DFT results

Task: estimate the PBEsol+SOC result for cubic Rh7Co (Fm-3m, #225) (remark: not the ground state).
Answer: density of states within about 0.2 eV of the Fermi level 1.373 states/eV per atom, largest spin moment on one atom 1.843 μB and largest orbital moment on one atom, in size 0.092 μB